First-principles data

Task: estimate the DFT (r2SCAN) result for CdBe2Ge2 [P4/nmm].
Answer: calculated band gap 0.00 eV

Task: estimate the r2SCAN+D3(BJ) result for a sheet of indium(II) sulfide (uniaxial Δa/a_0 = +4.5% at fixed transverse dimensions, with a the shortest lattice vector).
Answer: electron affinity 4.56 eV